Computed values

Al₂As₃Ga₂Sb in C2
functional: SG4
softest optical mode frequency at q = 0 (negative if unstable): 66.42 cm^-1

AgCl₆IrK₂ in P3̄m1, uniaxial [11̄00] strain of +1%
functional: HSE06
softest optical mode frequency at q = 0 (negative if unstable): -38.60 cm^-1

half-Heusler GeIrTa
functional: PBEsol
softest optical mode frequency at q = 0 (negative if unstable): 180.8 cm^-1
mean electronic dielectric constant ε_∞: 18.41
κ_l,avg (300 K): 33.02 W/mK
average κ_L at 300 K (isotopically pure): 34.32 W/mK
mean long-wavelength refractive index: 4.290
birefringence (n_e − n_o): 0.000

TiMoTe4 in Pmmn, on the lattice of ZrMoTe4
functional: r2SCAN+rVV10
softest optical mode frequency at q = 0 (negative if unstable): 17.95 cm^-1

thallium(I) orthovanadate in Imm2, uniaxial [100] strain of -0.75%
functional: r2SCAN
softest optical mode frequency at q = 0 (negative if unstable): 25.15 cm^-1
mean electronic dielectric constant ε_∞: 5.205
mean long-wavelength refractive index: 2.281

NbRhSi in F4̄3m
functional: SevenNet-l3i5+D3(BJ) (machine-learned potential)
softest optical mode frequency at q = 0 (negative if unstable): 222.9 cm^-1

MnMo₂W in F4̄3m
functional: HSE06
softest optical mode frequency at q = 0 (negative if unstable): 141.3 cm^-1

As₃BiIn₄ in P4̄3m
functional: PBEsol
softest optical mode frequency at q = 0 (negative if unstable): 35.57 cm^-1

GeRu₂ in Fm3̄m
functional: PBEsol
softest optical mode frequency at q = 0 (negative if unstable): 159.4 cm^-1

CdI₄Li₂ in I4̄2m
functional: B3LYP+SOC
softest optical mode frequency at q = 0 (negative if unstable): 37.59 cm^-1

HgZn2Te3 in Imm2
functional: GAM
softest optical mode frequency at q = 0 (negative if unstable): 29.18 cm^-1

CuIr₂Pt in P4/mmm
functional: PBEsol
softest optical mode frequency at q = 0 (negative if unstable): 90.19 cm^-1
ab-plane electron-phonon resistivity at 300 K: 7.541 micro-ohm cm
300 K lattice-scattering resistivity along c: 9.380 micro-ohm cm
λ_e-ph: 0.326
electron mean free path at 300 K: 7.785 nm

lutetium monosilicate in I4₁/amd
functional: PBEsol
softest optical mode frequency at q = 0 (negative if unstable): 43.84 cm^-1
κ_l,avg (300 K): 6.079 W/mK
lattice thermal conductivity perpendicular to the c axis at 300 K: 7.025 W/mK
average κ_L at 300 K (isotopically pure): 6.085 W/mK
expt.: Lu2SiO5 (monoclinic C, C2/c): thermal conductivity = 5.3 W/(m K) (single crystal); Lu2SiO5 (monoclinic, C2/c): thermal conductivity = 4.9 W/(m K) (single crystal, 303 K, undoped)

AuTa in Cmme
functional: PBEsol
softest optical mode frequency at q = 0 (negative if unstable): 46.07 cm^-1

Au₂Cr in P6₃/mmc
functional: SevenNet-l3i5 (machine-learned potential)
remark: not the ground state; doubtful: it relaxed to a cell whose proportions differ from the given one's by over 8%
softest optical mode frequency at q = 0 (negative if unstable): 24.23 cm^-1

Bi₃In₄Sb in P4̄3m
functional: HSE12s
softest optical mode frequency at q = 0 (negative if unstable): 29.53 cm^-1

tetragonal copper cadmium germanium selenide, -3.6% equibiaxial strain in (001), other strain components zero
functional: PBEsol
softest optical mode frequency at q = 0 (negative if unstable): 27.35 cm^-1

Co₂Ge₂Pb in P3̄m1
functional: HSE06
softest optical mode frequency at q = 0 (negative if unstable): 30.77 cm^-1

Co₂GaSc₃ in P4/mmm, -3.6% axial strain along [001] at fixed cross-section
functional: HSE06
softest optical mode frequency at q = 0 (negative if unstable): 120.8 cm^-1

Ag₃AuIn₂La₂Mg₂ in C2
functional: PBEsol
softest optical mode frequency at q = 0 (negative if unstable): 32.48 cm^-1

CV2 in P-3m1, +1.2% uniaxial strain along [11-20]
functional: r2SCAN
softest optical mode frequency at q = 0 (negative if unstable): 227.4 cm^-1

GePV in I4mm
functional: PBEsol
softest optical mode frequency at q = 0 (negative if unstable): 187.6 cm^-1

Sc2AuCu in Fm-3m
functional: vdW-DF-cx
softest optical mode frequency at q = 0 (negative if unstable): 65.40 cm^-1

tantalum(IV) selenide in R3̄m, +2% (0001) biaxial strain
functional: optB88-vdW
softest optical mode frequency at q = 0 (negative if unstable): 135.2 cm^-1